{"formula": "amorphous SiO₂ with 1.4 free OH per nm²", "case": "ligand transfer O* + BBr3 → O-BBr2* + Br*, which hands Br to a top Si atom (originally bonded to 4 O), 1.45 nm² cell", "xc": "transition-state theory on r²SCAN+rVV10", "remark": "not checked against measurements; one patch of a glass that a learned potential made; the site is in a strained three-membered ring; the surface is metastable, as it has a lower form", "log10 of the rate of passing over the activation barrier in s⁻¹ per available site, gas reactant at 1 Torr, 150 °C": 2.9, "log10 of the rate of passing over the activation barrier in s⁻¹ per available site, gas reactant at 1 Torr, 250 °C": 2.5, "log10 of the rate of passing over the activation barrier in s⁻¹ per available site, gas reactant at 1 Torr, 350 °C": 2.3, "log10(k/s⁻¹) from the adsorbed state at 150 °C": 9.0, "log10(k/s⁻¹) from the adsorbed state at 250 °C": 9.6, "log10(k/s⁻¹) from the adsorbed state at 350 °C": 10.1}
{"formula": "aluminium arsenide", "case": "Bᵢ center, in the lowest form on its migration path", "xc": "HSE06", "remark": "a rival form or path lies close; not checked against measurements", "relaxation volume of the defect with charge -1, electron chemical potential at the VBM [Å3]": 16.6, "relaxation volume for q = -1, E_F at the CBM [Å3]": 20.0}
{"formula": "cubic Y2O3", "sg": "Ia-3", "case": "Ge on Y's site next to interstitial H, charge -1, spin 1/2, on the Y site with 6 O at a mean 2.28 Å, about C1 symmetry, nucleus: O with 3 Y at 2.19 to 2.21 Å, 3.01 Å from the atom with the most spin", "xc": "HSE06", "remark": "this charge is never the stable one", "isotropic ¹⁷O hyperfine constant A_iso [MHz]": -7.62, "axial component of the ¹⁷O hyperfine tensor, (A∥ − A_iso)/2 [MHz]": -2.42, "¹⁷O quadrupole coupling constant [MHz]": -0.67, "nuclear quadrupole coupling asymmetry η": 0.81, "net unpaired spin inside the atomic Voronoi polyhedron [electrons]": 0.016, "spin-up minus spin-down s occupation in the atom's PAW sphere [electrons]": 0.001}
{"formula": "NiSi-on-NiSi(111) thermal ALD (Ni/Si-terminated starting surface, Ni(PF₃)₄ pulse then Si₃H₈ pulse)", "case": "doses: 10 Pa for 2 s then 100 Pa for 10 s, with 5 s purges", "xc": "a mean-field microkinetic model on RPBE//rev-vdW-DF2 (worse than guessing on published processes)", "remark": "this model missed its lab check; no growth of NiSi; that may be false, as this functional puts deposition too far uphill", "net Ni deposition per ALD cycle at 200 °C [atoms/nm²]": 0.00, "net Si deposition per ALD cycle at 200 °C [atoms/nm²]": 0.00}
{"formula": "(1̄11) face of monoclinic-phase HfO₂ hydroxylated to 2.3 terminal and 2.3 bridging OH nm⁻² with 2.3 coadsorbed H₂O nm⁻²", "case": "O atom (bonded to 2 H, and to Hf of the surface; donating an H bond to O) of intact adsorbed H2O, coverage 0.76 per nm²", "xc": "PBEsol ΔSCF on r²SCAN+rVV10 geometries", "remark": "not checked against measurements", "XPS chemical shift of O 1s vs. O bonded to 2 H in H₂O(g) [eV]": -1.87}
{"formula": "Ge(001)-(2×1) surface terminated with hydrogen except at the reaction site", "case": "band of the umbrella of GeH3 bonded to Ge (2 modes per cell) at the reacting site after the step Ge2H6(g) → GeH3* + GeH3* (at the two atoms of one dimer (bare Ge and bare Ge)), 2.6 nm² cell", "xc": "rev-vdW-DF2", "remark": "the product may have lower forms", "mean harmonic wavenumber weighted by IR intensity [1/cm]": 733}
{"formula": "bixbyite diindium trioxide", "case": "(C_O–Hᵢ) defect complex, charge 0, spin 1/2, about C1 symmetry, nucleus: O with 4 In at 2.15 to 2.24 Å, 2.94 Å from the atom with the most spin", "xc": "r²SCAN on HSE06 geometries", "remark": "this charge is never the stable one", "¹⁷O quadrupole coupling constant [MHz]": -1.18, "net unpaired spin inside the atomic Voronoi polyhedron [electrons]": 0.090}
{"formula": "Sb2Te3", "case": "recoiling Sb atom, tetradymite structure, bonded to 6 Te, 140-atom cell at 0 K, at r2SCAN+rVV10's lattice, kicked about 3° off [11-20], 43° from pointing at a bonded neighbour, on a line that passes 0.2 Å from the Sb atom 4.3 Å ahead, one trajectory after a recoil of 7.57 eV", "xc": "r²SCAN molecular dynamics", "E_pot(t = 8.04 fs) − E_pot(perfect crystal) [eV]": 0.18, "E_pot(t = 11.33 fs) − E_pot(perfect crystal) [eV]": 0.35, "E_pot(t = 18.04 fs) − E_pot(perfect crystal) [eV]": 0.92, "E_pot(t = 25.1 fs) − E_pot(perfect crystal) [eV]": 1.76, "E_pot(t = 36.98 fs) − E_pot(perfect crystal) [eV]": 3.17, "E_pot(t = 52.15 fs) − E_pot(perfect crystal) [eV]": 3.79}
{"formula": "lone Mn atom on free-standing graphene with a triangular tetravacancy (central C and its three neighbours missing) singly H-terminated at its 6 rim sites", "xc": "r²SCAN+rVV10", "remark": "this method missed its lab check", "E_TS − E_free atom for penetration through the sheet [eV]": -0.41, "energy at the through-sheet saddle point with respect to an adatom on the defect-free sheet [eV]": 0.00}
{"formula": "magnesium monoxide", "case": "(N_O–Na_Mg) defect complex, charge +1, spin 1/2, about Cs symmetry, nucleus: Na with 5 O at 2.20 to 2.23 Å and 1 N at 2.70 Å, part of the defect, 2.7 Å from the atom with the most spin", "xc": "DD-PBE0 on HSE06 geometries", "remark": "this charge is never the stable one", "C_Q(²³Na) [MHz]": 5.73, "net unpaired spin inside the atomic Voronoi polyhedron [electrons]": -0.001}
{"formula": "thermal ALD process for Mo₂N with a MoF₅ dose, then a N₂H₄ dose, on Mo/N-terminated β-Mo₂N(001)", "case": "doses: 10 Pa for 2 s then 100 Pa for 10 s, with 5 s purges", "xc": "a mean-field microkinetic model on optB88-vdW//rev-vdW-DF2 (worse than guessing on published processes)", "remark": "this model missed its lab check; the model lacks some of a nitride's states, so a lack of growth may be false; growth from the precursor alone may be false; saturation is unsure, as dense layers rebuild the surface; no growth of Mo2N; that may be false, as this functional puts deposition too far uphill", "net Mo deposition per ALD cycle at 100 °C [atoms/nm²]": 0.00, "net N deposition per ALD cycle at 100 °C [atoms/nm²]": 0.00, "net Mo deposition per ALD cycle at 300 °C [atoms/nm²]": 0.00, "net N deposition per ALD cycle at 300 °C [atoms/nm²]": 0.00, "net Mo deposition per ALD cycle at 400 °C [atoms/nm²]": 0.00, "net N deposition per ALD cycle at 400 °C [atoms/nm²]": 0.00}
{"formula": "P at the Rh(111)/bilayer graphene coincidence interface", "case": "one solute atom per 0.81 nm², matched at 13:16 surface cells, rotated by 13.9°, graphene strained by -1.6% and -1.6%", "xc": "r²SCAN+rVV10", "remark": "the same calculation in r2SCAN missed its lab check; an idealized interface, with no sites tried inside the graphene; the host has moments that may be an artifact", "Δ(2γ_int) per solute atom in the Rice-Wang model, solute on the Rh fracture surface (negative = embrittling) [eV]": -0.58, "areal change in interface separation energy caused by the solute, solute left on the Rh surface [J m-2]": -0.12}
{"formula": "a-InGaZnO (In:Ga:Zn = 1:4:1)", "case": "Zn atom (bonded to 4 O at 1.89 to 2.22 Å), defect-free, quenched sample 5", "xc": "r²SCAN with semicore states", "remark": "such values missed their lab check; a learned potential made the glass", "⁶⁷Zn C_Q [MHz]": 42.8}
{"formula": "gaseous CHF2CH2", "case": "name: 2,2-difluoroethyl radical", "xc": "G0W0@ωB97X-D3(BJ)//ωB97X-D3(BJ)", "remark": "not checked against measurements", "binding energy of occupied level 13 counted down from the HOMO, degenerate levels counted once [eV]": 25.5, "binding energy of occupied level 14 counted down from the HOMO, degenerate levels counted once [eV]": 37.3, "binding energy of occupied level 15 counted down from the HOMO, degenerate levels counted once [eV]": 39.0}
{"formula": "hafnium(IV) silicate", "sg": "I4₁/amd", "case": "(Al_Si–Al_Si) defect complex, in its lowest form at each charge", "xc": "r2SCAN", "remark": "the pair may not be bound; not checked against measurements", "lowest eigenvalue of the elastic dipole tensor in charge state -2, with the Fermi level at the VBM (positive for lattice expansion) [eV]": 12.4, "middle eigenvalue of the elastic dipole tensor, charge state -2, E_F at the valence band maximum (positive for lattice expansion) [eV]": 12.5, "most positive principal value of the elastic dipole tensor for charge state -2, Fermi level pinned at the VBM (positive for an expansive defect) [eV]": 27.0}
{"formula": "SiCl₄* → SiCl₃* + Cl* step on Co/Si-terminated CoSi(100) carrying 3.2 preadsorbed N,N'-dimethylacetamidinate (Me-amd) ligands per nm²", "case": "1.56 nm² cell, Me-amd: N,N'-dimethylacetamidinate", "xc": "harmonic transition-state theory on optB88-vdW//rev-vdW-DF2", "remark": "the same calculation in rev-vdW-DF2 missed its lab check on clean surfaces' barriers; the layer has a lower arrangement that the search missed; the barrier may be too low, as DFT didn't follow the whole path; a lower path may have been missed; any barrier to entering the layer is left out; may be too fast, as any rise to the separated fragments isn't counted", "decadic logarithm of the reactive sticking coefficient at 300 °C in the absence of blocking by the layer": -0.5}
{"formula": "gas-phase dissociative ionization e⁻ + MoO2H(iPr-amd) → MoO2H + iPr-amd⁺ (rearranged) + 2 e⁻", "case": "iPr-amd: N,N'-diisopropylacetamidinato", "xc": "B2GP-PLYP-D3(BJ)//ωB97X-D3(BJ)", "remark": "not checked against measurements", "thermochemical threshold E_th(0 K) [eV]": 10.35}
{"formula": "amorphous oxide of Ga and Zn in the atomic ratio 2:1", "case": "O atom (bonded to 2 Ga and 1 Zn at 1.83 to 2.03 Å), defect-free, quenched sample 4", "xc": "r²SCAN with semicore states", "remark": "such values missed their lab check; a learned potential made the glass; the sign means little, as η is near 1", "oxygen-17 quadrupolar coupling C_Q [MHz]": 3.88}
{"formula": "β-trisilicon tetranitride", "case": "Bi_Si center, charge -1, Bi relaxed off the site, like an interstitial beside a vacancy, no free-carrier scattering, averaged over directions", "xc": "PBEsol (partly with r²SCAN force constants) + T-matrix and Boltzmann transport", "remark": "the same calculation in r2SCAN missed its lab check on dopants that give free carriers; the defect's scattering is probably a little low; this method makes the pure crystal's conductivity far too high; a defect's relative effect may be much too large", "number density of defects degrading the 300 K lattice thermal conductivity by 10% [cm^-3]": 1.8e+18, "number density of defects degrading the 300 K lattice thermal conductivity by 50% [cm^-3]": 2.8e+19}
{"formula": "ordered GeSe₀.₂₅S₀.₇₅", "sg": "P1̄", "case": "Br_S center, an ordered alloy, on the 2i site with 3 Ge neighbours at a mean 2.44 Å", "xc": "r²SCAN+rVV10", "nearest-neighbour distance d_NN of Br (neighbour: Ge), charge +1 [Å]": 2.68, "magnitude of the Br displacement from its lattice site for defect charge +1 [Å]": 0.03, "nearest-neighbour distance d_NN of Br (neighbour: Ge), charge -1 [Å]": 2.68, "magnitude of the Br displacement from its lattice site for defect charge -1 [Å]": 0.33}
{"formula": "SnO₂(110) (rutile, fluorinated, F coverage 9.3 nm⁻²)", "case": "reaction Sn(OCH3)* + F* + Si(CH3)3(OCH3)(g) → Sn(OCH3)2* + SiF(CH3)3(g) at a top Sn atom (originally bonded to 5 O and 1 F), 1.29 nm² cell", "xc": "RPBE//r²SCAN+rVV10", "remark": "not checked against measurements; a state may be metastable; its electronic state is in doubt; sensitive to the slab's thickness", "ligand uptake energy (negative = exothermic) [eV]": 1.59}
{"formula": "product complex formed when Hf(N(CH₃)₂)4 is silylated by Si₂H₆ in the gas phase to Hf(N(CH₃)₂)3(SiH₃) and SiH₃N(CH₃)₂", "case": "singlet", "xc": "PBE0-D3(BJ)//ωB97X-D3(BJ)", "remark": "not checked against measurements", "ΔH_298 with respect to the isolated reactants [kJ mol⁻¹]": -2.2}
{"formula": "trimolybdenum silicide", "sg": "Pm3̄n", "case": "interstitial Ta diffusion", "xc": "r2SCAN", "remark": "not checked against measurements", "3D migration barrier [eV]": 2.11, "formation energy of the highest transition state for Ta migration, referenced to bulk Ta [eV]": 9.40, "energy of the true interstitial relative to the lowest-energy configuration, in which it occupies a host site [eV]": 1.56, "E_m for the direct interstitial mechanism, solute never residing on a host site [eV]": 0.94}
{"formula": "NH₂NH on Mo(110) in the presence of preadsorbed acac (2.3 ligands/nm²)", "case": "1.75 nm² cell, acac: acetylacetonate", "xc": "RPBE//rev-vdW-DF2", "remark": "the same calculation in rev-vdW-DF2 missed its lab check on clean surfaces; the layer has a lower arrangement that the search missed", "energy of formation from NH₃(g) and H₂(g) [eV]": 1.18}
{"formula": "scission of surface-bound SiH₂CH₃ into surface-bound CH₃ and SiH₂ on the Si/Ti termination of Ti₅Si₃(0001)", "xc": "harmonic transition-state theory on rev-vdW-DF2", "remark": "this method missed its lab check on barriers; the program warned about an electronic state", "log10 k_fwd (s⁻¹) at 200 °C": -1.3, "log10 k_fwd (s⁻¹) at 300 °C": 1.4, "log10 k_fwd (s⁻¹) at 400 °C": 3.3, "log10 of the reverse rate constant in s⁻¹ at 300 °C, per site at unit coverages": -0.2}
{"formula": "transition state of the gas-phase silylation Ni(Me-amd)2 + SiH4 → Ni(Me-amd)(SiH3) + HMe-amd", "case": "singlet path; HMe-amd: N,N'-dimethylacetamidine, Me-amd: N,N'-dimethylacetamidinate", "xc": "ωB97X-D3(BJ)", "absolute value of the imaginary frequency [1/cm]": 678, "nickel–hydrogen interatomic distance for the additional bond joining the reactants [Å]": 1.62, "MBO of the extra Ni–H bond between the two reactants": 0.35, "Hirshfeld fragment charge (first reactant) [e]": -0.02}
{"formula": "monoclinic zirconium(IV) oxide", "sg": "P2₁/c", "case": "(C_O–Si_Zr) defect complex, charge -2, at a 4-fold site of O, C1 symmetry", "xc": "HSE06 at r²SCAN's lattice", "remark": "the structure may be metastable in r2SCAN", "average distance between the defect Si atom and 3 neighboring O atoms [Å]": 1.681, "C–Si bond length at the defect [Å]": 1.817}
{"formula": "SiH₃N(CH₃)₂ adsorbate on the Si termination of NbSi₂(101̄2) with an existing CH₃O adlayer (3.9 CH₃O nm⁻²)", "case": "1.53 nm² cell", "xc": "rev-vdW-DF2", "remark": "this method missed its lab check on clean surfaces; an adsorbed state may be short-lived", "E_ad (negative = bound) [eV]": -1.19}
{"formula": "third transition state in the aqueous cleavage of the Si-O bond of Si(OH)3-OAs(OH)2 (a cluster model of arsenic-doped oxide) by HF with HCl", "case": "3 further explicit waters, etchant at 1 mol/L, its parts already together, associative path; at this point: H transfer", "xc": "ωB97M-V/SMD//B3LYP-D4", "WBI of the Si–O bond to the leaving group": 0.42, "IAO atomic charge at the Si centre [e]": 1.94, "q_IAO(leaving O) [e]": -0.78}
{"formula": "a-InGaZnO (In:Ga:Zn = 3:2:1)", "case": "In atom (bonded to 6 O; 3.33 Å from the defect) at an O vacancy with one H 3.5 Å away (charge -1; as H on metal; the missing O was bonded to 1 Ga and 3 Zn; the metals nearest to the vacant site are Zn at 1.5 Å, Ga at 1.7 Å, Zn at 2.0 Å, In at 3.3 Å and Ga at 3.5 Å)", "xc": "r2SCAN", "remark": "such values missed their lab check, which had only other elements; a learned potential made the glass; metals trap two of the electrons, and in HSE06 such forms are almost never as stable as charge +1", "C_Q (e²qQ/h) of ¹¹⁵In [MHz]": 209, "asymmetry parameter of the nuclear quadrupole interaction": 0.37}
{"formula": "gaseous Si(OEt)", "case": "name: ethoxosilicon", "xc": "G0W0@ωB97X-D3(BJ)//ωB97X-D3(BJ)", "remark": "not checked against measurements", "binding energy of occupied level 7 counted down from the HOMO, degenerate levels counted once [eV]": 13.9, "binding energy of occupied level 8 counted down from the HOMO, degenerate levels counted once [eV]": 14.3, "binding energy of occupied level 9 counted down from the HOMO, degenerate levels counted once [eV]": 15.0, "binding energy of occupied level 10 counted down from the HOMO, degenerate levels counted once [eV]": 16.5, "binding energy of occupied level 11 counted down from the HOMO, degenerate levels counted once [eV]": 17.7, "binding energy of occupied level 12 counted down from the HOMO, degenerate levels counted once [eV]": 21.0}
{"formula": "silicon dangling bond bonded to three N with P substituted for the silicon atom, near the interface of Si₃N₄ on the polar faces of GaN", "case": "5.1 Å into the amorphous Si3N4 from interface 2, the N face, (000-1), of GaN against Si3N4", "xc": "HISS", "remark": "one site in one model; the same calculation in HSE06 missed its lab check", "(0/-1) charge transition level above the VBM of GaN [eV]": 3.69}